Simulation summary

When neutral interstitial aluminum (Alᵢ) in orthorhombic Al₄As₃P (Amm2) (64-atom supercell, elemental reference states) is calculated with PBE (remark: doubtful: it includes the strain energy of another functional's geometry), the ΔE_f is 3.23 eV.
When an ultrathin sheet of 1T-hafnium(IV) sulfide (P-3m1) (2-layer-thick film) is calculated with PBE0@PBE, the ionization potential is 7.22 eV.
We ran r2SCAN on rhombohedral AgCrTe₂ (R3m) and found that its maximum atom-resolved spin moment is 3.206 μB.
When tellurium incorporated on the arsenic sublattice (Te_As) (site 1 of 2) in monoclinic Al₂AsIn₂Sb₃ (Pm) (substitution level 1/4) is calculated with PET-OMat-S+D3(BJ) (machine-learned potential), the substitution energy is 0.15 eV.
When the (001) tetragonal niobium digermanide surface (I4/mmm) (thickness t = 12.7 Å) is calculated with PBE, the electron work function is 4.11 eV.
We ran r2SCAN+rVV10 on a neutral vacant oxygen site (Va_O) (site 2 of 10) in monoclinic O₅ScSiY (C2) (32-atom supercell, elemental reference states) (remark: doubtful: it includes the strain energy of another functional's geometry) and found that its ΔE_f is 7.06 eV.
When hexagonal As₂AuBa₂Pt (P-6m2) is calculated with PBEsol (remark: doubtful), the density of electronic states g(E) within roughly 0.2 eV on either side of the Fermi level is 0.354 states/eV per atom.
When rhombohedral C₂HfSi (R3m) is calculated with PBEsol, the cell length a is 3.279 Å and the unit-cell parameter c is 16.69 Å.
When the (100) alpha-PtTi surface (thickness t = 9.1 Å) is calculated with r2SCAN (remark: doubtful: it includes the strain energy of another functional's geometry), the surface energy γ is 1.98 J/m^2.
We ran r2SCAN+rVV10 on rhombohedral Al₂O₆ScY (R3) and found that its bulk elastic modulus is 196 GPa.
When a (110) surface slab of cesium hexabromoplatinate(IV) (≈8 Å thick, Br → I substitution at the outermost Br sites) is calculated with WC, the conduction band minimum below the vacuum level is 4.74 eV.
We ran r2SCAN on tetragonal yttrium nickel borocarbide (I4/mmm) and found that its density of electronic states g(E) within roughly 0.2 eV on either side of the Fermi level is 0.482 states/eV per atom.
We ran r2SCAN on the (010) surface of Hf2CN (Pmmn) (4.6 Å film) and found that its density of electronic states g(E) within roughly 0.2 eV on either side of the Fermi level is 0.334 states/eV per atom.
When a neutral Ni vacancy in O1-NiO2 (P-3m1) (27-atom cell) is calculated with PBE+D3(BJ), the computed widest band gap in the vicinity of the Fermi level is 0.214 eV and the computed ε(lowest unoccupied) − ε(highest occupied) is 0.000 eV.
We ran revPBE on a (10-10) surface slab of tantalum(III) nitride (≈8 Å thick, Ta → Ru substitution at the outermost Ta sites) and found that its electron work function is 4.33 eV.
We ran HSE06@PBE on the (010) monoclinic AlAs₃GaIn surface (Cm) (thickness t = 8.2 Å) and found that its ionization potential is 5.45 eV.
Measurements on AlN (P63mc) find an ionisation energy of 9.5 eV (air-exposed epitaxial film, unchanged after sputter and anneal, synchrotron ARUPS). We ran PBE on the (10-10) surface of wurtzite AlN (P63mc) (10.8 Å film) and found that its ionization potential is 5.65 eV.
We ran r2SCAN+D3(BJ) on trigonal GeSSe (P3m1) and found that its E_form is -0.24 eV atom⁻¹.
When an ultrathin sheet of ClI₅Y₆ is calculated with r2SCAN, the avg. NN distance r_NN is 2.998 Å, the thickness between the outermost atoms is 7.084 Å, the cell length a is 6.843 Å, the average bond length from Cl to its 3 closest atoms is 2.763 Å and the average bond length from I to its 3 closest atoms is 3.120 Å.
We ran MACE-MPA-0 (machine-learned potential) on a neutral B interstitial in Ta2VB6 (R-3m) (36-atom cell, from the pure elements) and found that its ΔE_f is 4.92 eV.
When the (100) tetragonal lanthanum orthotantalate surface (I-4m2) (thickness t = 4.0 Å) is calculated with PBEsol, the ionization potential is 6.62 eV.
We ran r2SCAN+rVV10 on an ultrathin sheet of β-hafnium nitride bromide (2-layer-thick film) and found that its ionization potential is 6.47 eV.
We ran SCAN on bismuth incorporated on the tellurium sublattice (Bi_Te) (2-fold site) in monoclinic SSb₂Te₂ (C2/m) (8.33% Bi-doped) and found that its density of electronic states g(E) within roughly 0.4 eV on either side of the Fermi level is 0.120 states/eV per atom.
When the (110) orthorhombic NiPdSi₂ surface (Pmc2₁) (thickness t = 8.8 Å) is calculated with PBEsol, the density of electronic states g(E) within roughly 0.2 eV on either side of the Fermi level is 0.382 states/eV per atom.